HSE06@PBE gives Al$_{3}$GaSb$_{4}$ in P$\bar{4}$3m, cubic (+2% (001) biaxial strain, out-of-plane dimension fixed) a calculated band gap of 0.85 eV.